PBEsol on HSE06 geometries gives the V_O-N_O associate in sinoite (disilicon dinitride oxide) (charge 0, spin 1/2, about Cs symmetry, nucleus: Si with 3 N at 1.75 to 1.77 Å, 3.02 Å from the atom with the most spin, mean of 2 alike) (remark: the isotropic part lacks core polarization) an isotropic ²⁹Si hyperfine coupling a of 4.39 MHz and an axial ²⁹Si hyperfine coupling b (A∥ = a + 2b) of -0.41 MHz.
TASK on r2SCAN geometries predicts that SiC (polytype 3C, space group F-43m, dopant P, Si-site dopant occupancy 3.12%, concentration 1.5×10²¹ cm⁻³) (periodic dopants in charge state q = 0, undoped lattice parameters from r2SCAN, w/o SOC) (remark: the same calculation in HSE06 missed its lab check) has a Fermi level above the valence band edge of 2.623 eV, an optical effective mass of the electrons of 0.352 m_e and a unscreened plasma energy of 2.43 eV.
rev-vdW-DF2 gives gallium incorporated at one Si lattice site 3.0 Å beneath the NiSi2(111) surface (Si-terminated) (remark: this method missed its lab check on pure metals) a substitution energy (Ga taken from gaseous GaH3 minus 3/2 H2, Si returned to solid Si) of -1.72 eV and a segregation energy (from the like site 4.6 Å deep, negative if this site is favored) of 0.00 eV.
HSE06 on r2SCAN geometries gives SiGe (F-43m) at a substitutional B doping level of 8.7×10²⁰ cm⁻³ (Ge-site dopant fraction x = 3.7%) (chemically ordered alloy, periodic neutral impurities, r2SCAN lattice of the undoped host, spin-orbit coupling neglected) (remark: this method missed its lab check) a calculated change in the band gap on doping (between the host-like band edges) of -0.059 eV.
RPBE//rev-vdW-DF2 gives the reaction cyclo[CCHCHCHCHCH]* → cyclo[CCCHCHCHCH]* + H* on Al-terminated RuAl(100) (remark: not checked against measurements) a reaction energy (each species adsorbed separately) of 0.36 eV.
PBEsol on HSE06 geometries predicts that the V_O-Si_Hf associate in monoclinic hafnium(IV) oxide (charge -1, spin 1/2, on the O site with 3 Hf at a mean 2.08 Å, about C1 symmetry, nucleus: O with 3 Hf at 2.06 to 2.11 Å, 2.83 Å from the atom with the most spin) has an isotropic ¹⁷O hyperfine coupling a of -33.5 MHz, an axial ¹⁷O hyperfine coupling b (A∥ = a + 2b) of -3.79 MHz, a quadrupole coupling eQVzz/h of ¹⁷O of 0.89 MHz and a net spin on the atom (in its Voronoi cell) of 0.043 electrons.
r2SCAN+rVV10 gives Y,Nb-codoped polar orthorhombic ZrO2 (Pca2₁) with 6.25% Y and 6.25% Nb on the cation sites ((001) film, εxx = εyy = +2%, single SQS cell (Zr28Y2Nb2O64)) (remark: not checked against measurements) a mean static permittivity (at fixed strain) of 28.8, a static permittivity normal to the film (at fixed strain) of 30.7, a mean optical permittivity of 5.07, a static permittivity along the long axis a (at fixed strain) of 22.7, a static permittivity along b (at fixed strain) of 33.1 and a static permittivity along the polar axis c (at fixed strain) of 30.7.
optB88-vdW//rev-vdW-DF2 gives CH3CH on N/Ti-terminated TiN(100) (remark: the same calculation in rev-vdW-DF2 missed its lab check) a formation energy (against CH4(g) and H2(g)) of 2.38 eV.
CCSD(T)//PBE0-D3(BJ) gives the gas-phase reaction BCl3(py) → BCl3 + pyridine (py: pyridine) a bond dissociation enthalpy at 298 K of 113.3 kJ/mol.
PBEsol on r2SCAN+rVV10 geometries predicts that Sc_Al at the 180° domain wall parallel to (21-30) in hexagonal wurtzite AlN (IDB*-type domain wall, kink period 2½ cells, stepping by propagation of existing kinks, biaxially strained +4% normal to the polar direction, charge 0, one defect for every 83 Å² of wall) (remark: not checked against measurements) has a binding energy to the wall (positive if they attract) of 0.154 eV and a size of its energy difference between the two domains of 0.000 eV.
r2SCAN+rVV10 gives the reaction Hf(NMe2)4 → Hf(NMe2)3* + NMe2* (Hf(NMe2)4 = tetrakis(dimethylamido)hafnium) at a full inhibitor layer of 1-hexyne (bound by BuCCH → C6H9* + ½ H2; 5.4 per nm²) on clean (110) surface of tungsten (simulation cell cross-section 1.48 nm²) (remark: not checked against measurements; from a constrained structure, not a true saddle) a transition-state energy (relative to the separated reactants) of 5.65 eV, an activation barrier (from the adsorbed state) of 6.31 eV and a shift of the transition-state energy by the inhibitor (inhibited less uninhibited surface, each at its best site) of 9.23 eV.
HISS + transition-state theory with a kT/h prefactor predicts that a regular Si-O bond near the interface of orthorhombic Hf0.5Zr0.5O2(100) on amorphous SiO2 (0.6 Å into the amorphous SiO2 from interface 1, total charge 0, reaction: Si-O + H2 → Si-H + H-O) (remark: one path at one site in one model; may include a change elsewhere in the stack; not checked against measurements) has a log10 of the zero-point-corrected forward rate per second (at 125 °C) of -24.5, a log10 of the zero-point-corrected forward rate per second (at 400 °C) of -9.0, a log10 of the zero-point-corrected reverse rate per second (at 125 °C) of 5.4 and a log10 of the zero-point-corrected reverse rate per second (at 400 °C) of 8.7.
RPBE//rev-vdW-DF2 predicts that Mo(CO) adsorbed on Mo(110) already carrying 8.0 O adatoms per square nanometre (cell cross-section 1.12 nm^2) (remark: the same calculation in rev-vdW-DF2 missed its lab check on clean surfaces; the layer rearranges into a higher form than its reference, and a lower one may exist) has a formation energy (against Mo(s), CH4(g), H2O(g) and H2(g)) of 3.14 eV and a change in adsorption energy from the clean surface (positive if weaker) of 1.00 eV.
r2SCAN meta-GGA gives an In atom (neighbours O at 2.12, 2.13, 2.17, 2.17 and 2.32 Å; nearest metal Zn at 2.97 Å; 2.09 Å from the defect) with the most spin in its sphere at an O vacancy (charge +1; the missing O was bonded to 3 In and 1 Zn; nearest metals In at 2.1 Å, Zn at 2.2 Å, In at 2.3 Å, In at 2.5 Å and Ga at 3.3 Å) in amorphous indium gallium zinc oxide with an atomic ratio of In:Ga:Zn = 2:1:1 (remark: a learned potential made the glass; it may ionize in a larger cell; this form is never the stable one in HSE06) a net s spin on the atom (in its PAW sphere) of 0.050 electrons, a net p spin on the atom (in its PAW sphere) of 0.033 electrons and a net d spin on the atom (in its PAW sphere) of 0.007 electrons.
r2SCAN meta-GGA gives a Zn atom (bonded to 4 O; 3.91 Å from the defect) at an O vacancy holding two H (charge +2; as one H on metal and a hydroxyl; the missing O was bonded to 4 Zn; nearest metals Zn at 2.1 Å, Zn at 2.2 Å, Zn at 2.3 Å, Zn at 2.8 Å and Zn at 3.7 Å) in a-Ga-Zn-O (cation ratio Ga:Zn = 1:5) (remark: not checked against measurements; a learned potential made the glass; without the cell's charged background, about 0.2 eV higher per unit of positive charge; with the core hole its sign may differ) an initial-state Zn 1s binding-energy shift (relative to its element's mean in the defect-free film) of 0.08 eV and an initial-state Zn 1s binding-energy shift (relative to the same atom without the defect) of -0.09 eV.
r2SCAN meta-GGA gives amorphous indium zinc oxide (1:1 In:Zn) with one O replaced by N (Q = 0, N coordination: 3 × In at 2.08, 2.09, 2.19 Å) (remark: a learned potential made the glass) a Bader charge of that N of -1.15 e.
HSE06-D3(BJ)//r2SCAN+rVV10 predicts that the etch step (*N)2(*NH)SiF + H2O(g) → (*N)2SiF(OH)···*NH2 (H2O adding across the Si-N back bond (to *NH)) on OH/NH-terminated β-Si3N4(0001) (6.0 OH/nm², 6.0 NH/nm²) (supercell cross-section 1.50 nm²) (remark: not checked against measurements; the surface is metastable, as it has a lower form) has an adsorption energy before reaction (negative if bound) of -0.55 eV and a reaction energy (from the separated reactants to the product) of 0.67 eV.
r2SCAN+rVV10 gives the etch step (*Si)2(*SiF)Si• + CH3F(g) → (*Si)2(*SiF)SiF + CH3(g) (the dangling bond taking F from CH3F) on F-terminated Si(100)-(2×1), one F per dimer atom (1.18 nm^2 surface supercell) (remark: a structure isn't fully relaxed; its electronic state is in doubt) a Si-F distance at the transition state (a bond that the reaction forms) of 1.77 Å, a F-C distance at the transition state (a bond that the reaction breaks) of 1.73 Å and a lower bound on the transition state's imaginary frequency of 999 cm-1.
DFT (PBEsol) gives Sn_6 cluster on the clean distorted cubic TaN(100) surface (lowest in energy among the heaped or upright isomers) (remark: a soft, vacancy-free slab, unlike the real crystal) a shortest Sn-Sn distance within the cluster of 2.93 Å, a shortest distance to a surface N atom of 2.76 Å, a net Bader charge on the cluster of -0.60 e, a net Hirshfeld spin moment on the cluster of 0.0 μB and an adhesion energy against the free cluster frozen in this shape (positive if bound) of 6.23 eV.
r2SCAN ΔSCF gives an O atom (bonded to 3 Hf at 2.04 to 2.12 Å; 2.8 Å from the defect's centre; 4.5 Å into the monoclinic HfO2(010) from the electrode's outer plane) at Cl on O's site (2.1 Å into the monoclinic HfO2(010) from the electrode's outer plane) in a stack of (010)-oriented monoclinic HfO2 between (110)-oriented tungsten electrodes with an additional 5.6 oxygen atoms per square nanometre (remark: atoms' shifts narrowly missed their lab check; one small model of the interface; includes a wider rearrangement of the stack; atoms move off their sites) a core-level O 1s binding-energy shift (relative to the same atom without the defect) of -0.73 eV.
HSE06 hybrid DFT predicts that interstitial O in α-Al2O3 (R-3c) (charge +2, spin 1, about C1 symmetry, nucleus: O with 4 Al at 1.83 to 2.04 Å, 4.7 Å from the atom with the most spin) (remark: a lower, rearranged state exists; the ground state is unsure) has a principal ¹⁷O hyperfine value (smallest in size) of 1.17 MHz, a principal ¹⁷O hyperfine value (middle in size) of 1.18 MHz, a principal ¹⁷O hyperfine value (largest in size) of -10.6 MHz and a core-polarization part of the isotropic ¹⁷O hyperfine coupling of 3.12 MHz.
r2SCAN+rVV10 predicts that a slab model of the tetragonal Hf0.5Zr0.5O2 (101) surface (P42/nmc, free-standing, 8 cation layers) (indexing cell 3.6 × 3.6 × 5.2 Å, alternate-plane Hf/Zr order, substitution per face: 4 × (2 F for one O) per 45 Å²) (remark: not checked against measurements; the film left that phase as it relaxed, and what it became depends on the search) has an excess energy per surface area (mean of both faces, relative to the crystal and free HF and H2O at 0 K) of -1.203 J/m², an energy relative to the bulk monoclinic (P21/c) phase and free HF and H2O at 0 K of -116.7 meV per cation, an energy change from the bare film (per O replaced by 2 F, taking up HF and giving off H2O, negative if favorable) of -1.908 eV and a magnitude of the difference between its faces' vacuum levels of 0.35 eV.
ωB97M(2)//PBE0-D3(BJ) predicts that the gas-phase reaction ZnH(NHtBu) → ZnH(NH2) + Me2C=CH2 (remark: not checked against measurements) has a reaction enthalpy at 298 K of 66.6 kJ/mol.
transition-state theory on rev-vdW-DF2 on r2SCAN+rVV10 geometries gives one NO molecule in amorphous carbon hydrogenated to 36 at.% H (model composition C96H54) (remark: not checked against measurements; the glass is a bond-switching model; the search can miss sites where the gas takes an electron or reacts; uncertain by an order of magnitude or more; a real film may be far more permeable; in some cells a lower path may be missing, or the barrier is only a lower bound for its path, or the gas reacts beyond the saddle) a log10 of the permeability in mol/(m s Pa) (dilute gas, 200 °C, median over 5 cells) of -29.7 and a log10 of the permeability in mol/(m s Pa) (dilute gas, 400 °C, median over 5 cells) of -25.4.
r2SCAN+rVV10//rev-vdW-DF2 predicts that P2 adsorbed on Si-terminated TaSi2(10-12) (remark: the same calculation in rev-vdW-DF2 missed its lab check; the surface itself rearranges) has a formation energy (against PH3(g) and H2(g)) of -2.75 eV.
r2SCAN + T-matrix and Boltzmann transport gives a substitutional Er impurity at the C site in 4H-silicon carbide (P6₃mc) (4H, C(k) site, q = +3, off-center Er (vacancy-interstitial-like), no phonon-carrier scattering, n_def = 1×10²⁰ cm⁻³, orientational average) (remark: this method missed its lab check on dopants that give free carriers; the defect's scattering is probably a little low) a lattice thermal conductivity at 300 K (with only the defect's force-constant change) of 176 W/(m K).
PW6B95-D3(BJ)//ωB97X-D3(BJ) predicts that the gas-phase abstraction Cu(iPr-amd) + OH → Cu(CH3CH(CH2)NC(CH3)NCH(CH3)CH3) + H2O (iPr-amd: N,N'-diisopropylacetamidinate) (remark: the same calculation in ωB97M-V missed its lab check on transition metals' reaction enthalpies) has a reaction enthalpy at 298 K of -101.6 kJ/mol.
LAK on r2SCAN geometries gives an In atom (bonded to 6 O at 2.12 to 2.43 Å) in a-InGaZnO4 (quenched, defect-free, sample ID 6) (remark: such values missed their lab check, which had only other elements; a learned potential made the glass; the sign means little, as η is near 1) a quadrupole coupling C_Q of ¹¹⁵In of -152 MHz.
r2SCAN ΔSCF on r2SCAN+rVV10 geometries predicts that a surface Al atom (bonded to 3 N, and to C of the adsorbate; 0.1 Å below the adsorbate-free surface's top heavy atom) beside the adsorbed product of the step SiMe3(NMe2) → SiMe3* + NMe2* on pristine AlN(10-10) (θ = 1.08 nm⁻²) (remark: its lab check passed, but had no case like this; the product may have lower forms) has a core-level Al 2p3/2 binding-energy shift (relative to the substrate's own line) of 0.67 eV, an initial-state part of the Al 2p3/2 shift (relative to the substrate's own line) of 0.52 eV and a final-state (screening) part of the Al 2p3/2 shift (relative to the substrate's own line) of 0.15 eV.
r2SCAN meta-GGA predicts that Nb(Co) Σ3 (111)/[1-10] symmetric tilt grain boundary, bcc Nb host with Co at the boundary (segregation site: most compressed Nb, boundary area per solute atom = 0.76 nm²) (remark: this method missed its lab check; a lower structure of the clean boundary exists) has a segregation energy from a substitutional site in bulk Nb (negative if bound) of -0.99 eV.
ωB97M-V//ωB97X-D3(BJ) predicts that the gas-phase dissociation RuH(PF3)2⁻ → RuH(PF3) + PF3⁻ (remark: not checked against measurements) has a dissociation energy at 0 K of 4.01 eV.
RPBE//rev-vdW-DF2 predicts that CH3NCH adsorbed on Si-terminated CoSi2(111) with 13.5 × 10¹⁴ atoms/cm² of predeposited Si (cell cross-section 1.12 nm^2) (remark: the same calculation in rev-vdW-DF2 missed its lab check on clean surfaces; the surface itself rearranges) has a formation energy (against CH4(g), NH3(g) and H2(g)) of 3.08 eV and a change in adsorption energy from the clean surface (positive if weaker) of 0.27 eV.